DFT results

Ca2Co2Ge2C (space group C2/m) was studied in r2SCAN, where its density equals 5.124 g/cm³, its mean distance to the nearest neighbour equals 2.164 Å, its lattice constant a equals 10.70 Å, its lattice constant b equals 4.000 Å, its lattice constant c equals 6.961 Å and its β of the conventional cell equals 129.4 °.
Within r2SCAN, Ti7AlN2 (space group Fm-3m) is found to have a density of 4.572 g/cm³, a mean distance to the nearest neighbour of 2.240 Å, a lattice constant a of 8.275 Å and a mean distance from the Al site to its 12 nearest neighbours of 2.926 Å.
Ba3Br5Cl (space group Amm2) was studied in r2SCAN, where its density equals 4.641 g/cm³, its mean distance to the nearest neighbour equals 3.293 Å, its lattice constant a equals 4.832 Å, its lattice constant b equals 14.75 Å, its lattice constant c equals 8.505 Å and its mean distance from Br to its 4 nearest neighbours equals 3.356 Å.
CaSrSeTe (space group R3m) was studied in HSE06, where its density equals 4.393 g/cm³, its mean distance to the nearest neighbour equals 3.105 Å, its lattice constant a equals 4.464 Å, its lattice constant c equals 21.97 Å and its mean distance from the Ca site to its 6 nearest neighbours equals 3.111 Å.
ScZrPd6 (space group P4/mmm) was studied in r2SCAN, where its density equals 10.17 g/cm³, its mean distance to the nearest neighbour equals 2.812 Å, its lattice constant a equals 5.628 Å, its lattice constant c equals 3.993 Å and its mean distance from the Pd site to its 12 nearest neighbours equals 2.817 Å.
Within r2SCAN+rVV10, Tl3TeBr (space group C2/m) is found to have a density of 7.695 g/cm³, a mean distance to the nearest neighbour of 3.235 Å, a lattice constant a of 12.14 Å, a lattice constant b of 4.499 Å, a lattice constant c of 13.41 Å and a β of the conventional cell of 104.7 °.
Sc2SbAs (space group P4/mmm) was studied in PBEsol, where its density equals 5.342 g/cm³, its mean distance to the nearest neighbour equals 2.813 Å, its mean distance from Sb to its 6 nearest neighbours equals 2.814 Å and its mean distance from As to its 6 nearest neighbours equals 2.814 Å.
In experiments on HgGa2Se4 (defect chalcopyrite, I-4), the density is 6.18 g/cm³. Within HSE06, mercury gallium selenide (HgGa2Se4) (space group P-42m) is found to have a density of 5.915 g/cm³, a mean distance to the nearest neighbour of 2.469 Å, a lattice constant a of 5.517 Å, a lattice constant c of 6.049 Å and a mean distance from the Hg site to its 4 nearest neighbours of 2.654 Å.
Ca2Bi2O7 (space group P-1) was studied in r2SCAN, where its density equals 5.750 g/cm³, its mean distance to the nearest neighbour equals 2.054 Å, its lattice constant a equals 7.075 Å, its lattice constant b equals 7.460 Å, its lattice constant c equals 7.598 Å and its mean distance from the Bi site to its first shell of neighbours equals 2.037 Å.
NaCaMgInBr6 (space group R3) was studied in r2SCAN, where its density equals 3.667 g/cm³, its mean distance to the nearest neighbour equals 2.795 Å, its lattice constant a equals 7.520 Å, its lattice constant c equals 18.91 Å and its mean distance from the Mg site to its 6 nearest neighbours equals 2.694 Å.
SrPdAu4 (space group P-6m2) was studied in r2SCAN, where its density equals 13.13 g/cm³, its mean distance to the nearest neighbour equals 2.863 Å, its lattice constant a equals 5.611 Å, its lattice constant c equals 4.555 Å and its mean distance from the Au site to its first shell of neighbours equals 2.800 Å.
Within r2SCAN, Sr4GeS5 (space group I4/mmm) is found to have a density of 3.689 g/cm³, a mean distance to the nearest neighbour of 2.899 Å, a lattice constant a of 4.207 Å, a lattice constant c of 29.69 Å and a mean distance from the Ge site to its 6 nearest neighbours of 2.926 Å.
FeAsSiO (space group P4mm) was studied in r2SCAN (remark: not the ground state), where its density equals 4.206 g/cm³, its mean distance to the nearest neighbour equals 2.256 Å, its lattice constant a equals 4.105 Å, its lattice constant c equals 8.192 Å and its mean distance from the Fe site to its 4 nearest neighbours equals 2.060 Å.
BiAlPAs (space group P-4m2) was studied in r2SCAN, where its density equals 5.164 g/cm³, its mean distance to the nearest neighbour equals 2.526 Å, its lattice constant a equals 4.152 Å, its lattice constant c equals 12.76 Å and its mean distance from the Bi site to its 4 nearest neighbours equals 2.824 Å.
Within r2SCAN, HfTiAg (space group P4/nmm) is found to have a density of 9.914 g/cm³, a mean distance to the nearest neighbour of 2.840 Å, a lattice constant a of 3.473 Å, a lattice constant c of 9.281 Å and a mean distance from the Ti site to its 14 nearest neighbours of 3.074 Å.
Zr4CN (space group Cmmm) was studied in r2SCAN, where its density equals 6.501 g/cm³, its mean distance to the nearest neighbour equals 2.288 Å, its lattice constant a equals 7.702 Å, its lattice constant b equals 7.725 Å, its lattice constant c equals 3.357 Å and its mean distance from the Zr site to its 3 nearest neighbours equals 2.294 Å.